Calculated properties

At the r²SCAN+rVV10 level, the (11-2) surface of As4Se4 in P21/c shows a surface formation energy of 0.2 J/m2.
According to r²SCAN, ordered Hf0.25Ti0.75N in No. 65 has an elongation of the Wulff shape of 1.02, a particle flatness (Wulff model) of 1.004, a Wulff area fraction of the main facet family of 67 %, a mean surface energy of the equilibrium morphology of 1.51 J/m2, an E_form (5 nm NP) of -1.765 eV/atom and a sphericity of the Wulff shape of 0.81.
At the r²SCAN+rVV10 level, the La2O2Se (01-11) surface in No. 164 shows an electron affinity (semilocal DFT) of 2.25 eV and a semi-local DFT ionization potential (IP) of 4.96 eV.
At the r²SCAN level, the NbW7 (113) surface in No. 123 shows a surface formation energy of 3.7 J/m2.
According to r²SCAN, the Fe2Ni9Cu (113) surface in No. 123 has a surface formation energy of 2.2 J/m2.
At the r²SCAN level, hcp Ni in P63/mmc shows a calculated density of 9.24 g/cc, an energy relative to competing phases of 47 meV/atom, an E_coh of 4.61 eV/atom and a DOS at the Fermi level of 1.53 per eV per atom. Experimentally, Ni (Fm-3m) has a density of 8.91 g/cm³ (300 K, bulk) and a cohesive energy of 4.46 eV per atom (heat of atomization).
At the r²SCAN level, tistarite (Ti2O3) shows a calculated density of 4.63 g/cc, an energy relative to competing phases of -21 meV/atom and an E_coh of 6.74 eV/atom. Measurements on it find a density of 4.6 g/cm³ (hexagonal, theoretical density) and a cohesive energy of 6.641 eV per atom (heats of formation).
According to r²SCAN, KZnScS3 in Cmcm has a volume of 23 Å³ per atom.
At the r²SCAN level, the TiPdCu2 (100) surface in No. 59 shows a surface formation energy of 1.8 J/m2.
At the HSE06 with spin-orbit coupling where it matters, over all directions level, AgAsO3 in R-3 shows a conduction-band effective mass of 0.30 m_e.
At the r²SCAN level, the (110) surface of Ti4NiBi2 in I4/mcm shows a WF of 4.7 eV.
According to r²SCAN+rVV10, the LiGe3AsTe5 (10-17) surface in No. 160 (remark: perhaps lowered by a distortion) has a surface formation energy of 0.4 J/m2.
According to r²SCAN+rVV10, Ag2TeSe3 in Cc has a modulus of rigidity (G) of 18 GPa and an elastic modulus of 43 GPa.
According to r²SCAN+rVV10, without spin-orbit coupling, over all directions, ordered KTe0.5S1.5 in No. 147 has a conduction-band effective mass of 2.56 m_e.
According to r²SCAN+rVV10, Mn13Ge2 in No. 2 has a net magnetic moment μ of 0.0 μ_B/atom.
According to r²SCAN, the (103) surface of Ti4MoIr3 in I4/mmm has a WF of 3.7 eV.
According to r²SCAN+rVV10, the Ca2FeRuB2 (001) surface in No. 115 has a WF of 3.1 eV.
At the RPBE level, the Y4Ge3 (211) surface in No. 220 shows a RPBE molecular adsorption energy of N2 of -0.40 eV.
At the r²SCAN level, Ho2GaSi in No. 11 shows a calculated density of 7.99 g/cc, an energy relative to competing phases of -14 meV/atom and a DOS at the Fermi level of 0.54 per eV per atom.
According to r²SCAN, SmZnPO in No. 166 (remark: 4f moments left out) has a net magnetic moment μ of 0.0 μ_B/atom.
According to r²SCAN+rVV10, AgPtPS2 in No. 14 (remark: no self-trapped carrier was found) has an E_ST (hole) of 0.00 eV.
At the r²SCAN level, the PtCuAl4 (100) surface in No. 123 shows a surface formation energy of 1.5 J/m2.
At the r²SCAN level, RhBiSb in No. 14 shows a bulk elastic modulus of 102 GPa.
According to the study of a defect (r²SCAN+rVV10, against HSE06's band edges, with one trapped carrier's self-interaction removed), interstitial O in AgZnInSe3 in Cm has an energy of formation of the defect with the Fermi energy at the gap centre, in the growth limit that favours it of 1.76 eV and an interstitial formation energy at mid-gap (elemental reference) of -0.27 eV.